formula	symmetry	method	atomic volume [Å³/atom]
GeSi<sub>5</sub>	I-4m2, no. 119	PET-OMat-S (machine-learned potential)	20.9